Computed values

When an O atom (bonded to 2 In and 2 Ga at 1.90 to 2.29 Å) in indium gallium oxide (amorphous, 2 In per 1 Ga) (defect-free, quenched sample 5) is calculated with r2SCAN (remark: such values missed their lab check; a learned potential made the glass), the oxygen-17 quadrupolar coupling C_Q is 2.44 MHz and the asymmetry parameter of the nuclear quadrupole interaction is 0.68. When a short-circuited W(110)/HfO2(001)/W(110) capacitor with a polar Pca2_1 film (8 cation planes thick, bcc W strained to fit the film, abrupt single-domain model, polarization counted from cubic fluorite, with 1/2 O added and 1/2 H added for each outermost cation at its top interface) is calculated with RPBE on r2SCAN+rVV10 geometries (remark: not checked against measurements; such voltages were far off in lab checks, mostly with the wrong sign), the built-in bias from the top-minus-bottom electron barrier difference at zero electric displacement is -0.02 V. When Hf on Zr's site next to La on Zr's site in monoclinic ZrO2 in P21/c (charge 0, spin 1/2, about C1 symmetry, nucleus: Zr with 7 O at 2.04 to 2.25 Å, 3.19 Å from the atom with the most spin) is calculated with HSE06 (remark: a lower, rearranged state exists; the isotropic part is numerically unsure by about 3 MHz; the isotropic part lacks core polarization), the zirconium-91 principal hyperfine coupling (smallest in magnitude) is 4.37 MHz, the ⁹¹Zr hyperfine interaction tensor eigenvalue of second-largest magnitude is 4.49 MHz and the A(⁹¹Zr) principal value (largest in magnitude) is 4.90 MHz. We ran RPBE//rev-vdW-DF2 on the reaction SiH2I2* → SiHI2* + H* on Ni/Si-terminated NiSi(111) precovered with 0.6 iPr-dad per nm² (1.54 nm² cell, iPr-dad: 1,4-diisopropyl-1,4-diazabutadiene) (remark: not checked against measurements; an adsorbed state may be short-lived) and found that its reaction energy with each species adsorbed separately is -0.41 eV.